Simulation summary

crystal & system & method & remark & core-level Ir 4f7/2 binding energy (from the Fermi level, calibrated to one measured line) [eV] & core-level Ir 4f7/2 binding-energy shift (relative to the substrate's own line) [eV] \\
\hline
bare Ir(111) surface & surface Ir atom (bonded to 9 Ir, and to P of the adsorbate; 0.2 Å above the adsorbate-free surface's top heavy atom) beside intact adsorbed PCl3, at a coverage of 0.98/nm² & PBEsol ΔSCF on r²SCAN+rVV10 geometries & its lab check passed, but had no case like this; at best metastable, as a reacted form is lower & 60.80 & -0.01 \\